First-principles data

Within r²SCAN, the (110) surface plane of MgCu2SiSe4 in Pmn21, No. 31 is found to have a surface energy per unit area of 0.29 J/m2.

InGaSnO5 in Pnma was studied in HSE, where its computed VBM–CBM gap equals 3.08 eV.

Within r²SCAN, In2WO6 in P212121 is found to have a STH level depth of 2.21 eV and a self-trapping energy of the hole polaron of 0.91 eV.

As2Te2Se in R-3m, No. 166 was studied in r²SCAN+rVV10, where its shear modulus of elasticity equals 23 GPa and its Young's modulus equals 57 GPa.